DFT results

- CuPd6 (R-3, #148): EAM (force field) elastic modulus C44 43.38 GPa, ν_H 0.377, longitudinal wave velocity of the polycrystalline aggregate 4.692 km s⁻¹, polycrystalline shear wave velocity 2.082 km s⁻¹, Debye temperature Θ_D from the average sound velocity 287.7 K
- AlCu2Ca (R-3m, #166): MACE-MPA-0 (machine-learned potential) elastic modulus C44 17.73 GPa, ν_H 0.238, longitudinal wave velocity of the polycrystalline aggregate 4.675 km s⁻¹, polycrystalline shear wave velocity 2.740 km s⁻¹, Debye temperature Θ_D from the average sound velocity 335.4 K
- Sc2NiInO6 (R3): CHGNet 0.3.0 (machine-learned potential) elastic modulus C44 48.99 GPa, ν_H 0.299, longitudinal wave velocity of the polycrystalline aggregate 5.653 km s⁻¹, polycrystalline shear wave velocity 3.027 km s⁻¹, Debye temperature Θ_D from the average sound velocity 442.9 K
- La2STeH2 (P-3m1, #164): PET-MAD-S 1.6+D3(BJ) (machine-learned potential) elastic modulus C44 45.61 GPa, ν_H 0.246, longitudinal wave velocity of the polycrystalline aggregate 4.664 km s⁻¹, polycrystalline shear wave velocity 2.708 km s⁻¹, Debye temperature Θ_D from the average sound velocity 328.3 K
- tin selenide (P63mc, #186): rev-vdW-DF2 elastic modulus C44 13.65 GPa, ν_H 0.264; vs measured: SnSe (α, Pnma): Poisson's ratio 0.22
- ZnCu2Re (P4/mmm, #123): MACE-MPA-0 (machine-learned potential) elastic modulus C44 93.58 GPa, highest Γ-point phonon frequency of the simulation cell 217.3 cm^-1, ν_H 0.362, longitudinal wave velocity of the polycrystalline aggregate 4.710 km s⁻¹, polycrystalline shear wave velocity 2.193 km s⁻¹, Debye temperature Θ_D from the average sound velocity 311.6 K
- Co6MoNb (P4/mmm, #123): MACE-MPA-0 (machine-learned potential) elastic modulus C44 130.5 GPa, ν_H 0.290, longitudinal wave velocity of the polycrystalline aggregate 6.028 km s⁻¹, polycrystalline shear wave velocity 3.279 km s⁻¹, Debye temperature Θ_D from the average sound velocity 475.0 K
- Al6CuNiPt2 (P3m1, #156): MACE-MPA-0 (machine-learned potential) elastic modulus C44 74.46 GPa, ν_H 0.287, longitudinal wave velocity of the polycrystalline aggregate 5.708 km s⁻¹, polycrystalline shear wave velocity 3.120 km s⁻¹, Debye temperature Θ_D from the average sound velocity 417.7 K
- SnCu4Mg3 (I4/mmm, #139), on the lattice of Mg3Cu4Al: PET-OMat-S (machine-learned potential) elastic modulus C44 71.67 GPa, ν_H 0.327, longitudinal wave velocity of the polycrystalline aggregate 4.973 km s⁻¹, polycrystalline shear wave velocity 2.521 km s⁻¹, Debye temperature Θ_D from the average sound velocity 342.6 K
- Al2AgS4 (P-42m, #111): MACE-MPA-0 (machine-learned potential) elastic modulus C44 18.06 GPa, ν_H 0.321
- BaSc4Ga5 (P4/mmm): PET-OMAD-S (machine-learned potential) elastic modulus C44 54.99 GPa, ν_H 0.318
- Ni4Ag5 (I4/mmm, #139): PET-OMat-S (machine-learned potential) elastic modulus C44 51.78 GPa, ν_H 0.361, longitudinal wave velocity of the polycrystalline aggregate 4.042 km s⁻¹, polycrystalline shear wave velocity 1.885 km s⁻¹, Debye temperature Θ_D from the average sound velocity 258.4 K
- NbBaO3 (P63/mmc, #194): SevenNet-l3i5 (machine-learned potential) elastic modulus C44 57.98 GPa, ν_H 0.319, longitudinal wave velocity of the polycrystalline aggregate 5.821 km s⁻¹, polycrystalline shear wave velocity 3.004 km s⁻¹, Debye temperature Θ_D from the average sound velocity 408.1 K
- antiperovskite CuFe3N: GGA-PBEsol elastic modulus C44 87.93 GPa, max. atomic spin moment m_s 1.564 μB, ν_H 0.295, longitudinal wave velocity of the polycrystalline aggregate 6.372 km s⁻¹, polycrystalline shear wave velocity 3.437 km s⁻¹, Debye temperature Θ_D from the average sound velocity 529.1 K
- Al2CdSiO6 (R3, #146): MACE-MPA-0 (machine-learned potential) elastic modulus C44 68.55 GPa, ν_H 0.300, longitudinal wave velocity of the polycrystalline aggregate 7.881 km s⁻¹, polycrystalline shear wave velocity 4.213 km s⁻¹, Debye temperature Θ_D from the average sound velocity 657.1 K
- AlGeP (P3m1, #156): PET-OMat-S (machine-learned potential) elastic modulus C44 41.34 GPa, ν_H 0.236, Vickers hardness (empirical model) 6.984 GPa, longitudinal wave velocity of the polycrystalline aggregate 6.364 km s⁻¹, polycrystalline shear wave velocity 3.740 km s⁻¹, Debye temperature Θ_D from the average sound velocity 441.4 K
- IrZrLiSi (F-43m, #216): HSE elastic modulus C44 108.0 GPa, ν_H 0.289, longitudinal wave velocity of the polycrystalline aggregate 5.677 km s⁻¹, polycrystalline shear wave velocity 3.094 km s⁻¹, Debye temperature Θ_D from the average sound velocity 420.2 K
- Cu3Co4 (I4/mmm, #139): PET-OMat-S (machine-learned potential) elastic modulus C44 109.5 GPa, ν_H 0.313, longitudinal wave velocity of the polycrystalline aggregate 5.392 km s⁻¹, polycrystalline shear wave velocity 2.812 km s⁻¹, Debye temperature Θ_D from the average sound velocity 417.8 K
- Ca2AsH (P4/nmm, #129): PET-OMat-S (machine-learned potential) elastic modulus C44 29.20 GPa, ν_H 0.211, longitudinal wave velocity of the polycrystalline aggregate 5.355 km s⁻¹, polycrystalline shear wave velocity 3.240 km s⁻¹, Debye temperature Θ_D from the average sound velocity 391.4 K
- In2TiZr3C2 (P3m1, #156): SevenNet-l3i5 (machine-learned potential) elastic modulus C44 44.49 GPa, ν_H 0.301, longitudinal wave velocity of the polycrystalline aggregate 5.137 km s⁻¹, polycrystalline shear wave velocity 2.740 km s⁻¹, Debye temperature Θ_D from the average sound velocity 348.5 K
- CdZrN2 (I41/amd), on the lattice of MgZrN2: PET-MAD-S 1.6 (machine-learned potential) elastic modulus C44 98.03 GPa, ν_H 0.317, longitudinal wave velocity of the polycrystalline aggregate 7.236 km s⁻¹, polycrystalline shear wave velocity 3.744 km s⁻¹, Debye temperature Θ_D from the average sound velocity 553.9 K
- KSmS2 (R-3m): MACE-MPA-0 (machine-learned potential) elastic modulus C44 22.16 GPa, ν_H 0.232, longitudinal wave velocity of the polycrystalline aggregate 4.278 km s⁻¹, polycrystalline shear wave velocity 2.529 km s⁻¹, Debye temperature Θ_D from the average sound velocity 276.3 K
- Bi3Cu4K (P4/mmm, #123): PET-OMat-S (machine-learned potential) elastic modulus C44 18.92 GPa, ν_H 0.360
- FeLiS2 (I-42d, #122): PET-OMat-S (machine-learned potential) elastic modulus C44 14.27 GPa, ν_H 0.382, longitudinal wave velocity of the polycrystalline aggregate 4.700 km s⁻¹, polycrystalline shear wave velocity 2.056 km s⁻¹, Debye temperature Θ_D from the average sound velocity 261.0 K
- Sn2Ni2VY (R3m, #160): MACE-MPA-0 (machine-learned potential) elastic modulus C44 34.85 GPa, ν_H 0.326, longitudinal wave velocity of the polycrystalline aggregate 4.462 km s⁻¹, polycrystalline shear wave velocity 2.267 km s⁻¹, Debye temperature Θ_D from the average sound velocity 281.1 K
- MgHg3Se2Te2 (P3m1): PET-OMat-S (machine-learned potential) elastic modulus C44 10.97 GPa, ν_H 0.343, longitudinal wave velocity of the polycrystalline aggregate 2.878 km s⁻¹, polycrystalline shear wave velocity 1.406 km s⁻¹, Debye temperature Θ_D from the average sound velocity 146.3 K
- Co7Ru (P-6m2, #187): SevenNet-l3i5 (machine-learned potential) elastic modulus C44 81.43 GPa, ν_H 0.299, longitudinal wave velocity of the polycrystalline aggregate 5.528 km s⁻¹, polycrystalline shear wave velocity 2.960 km s⁻¹, Debye temperature Θ_D from the average sound velocity 440.3 K
- HfCuSi2 (P4/nmm): HISS elastic modulus C44 129.5 GPa, ν_H 0.233, longitudinal wave velocity of the polycrystalline aggregate 5.761 km s⁻¹, polycrystalline shear wave velocity 3.400 km s⁻¹, Debye temperature Θ_D from the average sound velocity 454.5 K
- Al2Ga3In2As7 (R3m, #160): PET-OMat-S (machine-learned potential) elastic modulus C44 29.06 GPa, ν_H 0.259, Vickers hardness (empirical model) 4.940 GPa, longitudinal wave velocity of the polycrystalline aggregate 4.599 km s⁻¹, polycrystalline shear wave velocity 2.622 km s⁻¹, Debye temperature Θ_D from the average sound velocity 295.3 K
- Mg8S3Se4Te (P4/mmm, #123): PET-OMat-S (machine-learned potential) elastic modulus C44 40.81 GPa, ν_H 0.222, longitudinal wave velocity of the polycrystalline aggregate 5.561 km s⁻¹, polycrystalline shear wave velocity 3.326 km s⁻¹, Debye temperature Θ_D from the average sound velocity 399.7 K
- Mo3Ru5 (P4/mmm, #123): SevenNet-l3i5 (machine-learned potential) (remark: doubtful: the cell is unstable against strain in DFT) elastic modulus C44 123.4 GPa, ν_H 0.379
- Cu3MoSe4 (P-43m, #215): r²SCAN elastic modulus C44 19.09 GPa, ν_H 0.334, longitudinal wave velocity of the polycrystalline aggregate 3.086 km s⁻¹, polycrystalline shear wave velocity 1.542 km s⁻¹, Debye temperature Θ_D from the average sound velocity 183.7 K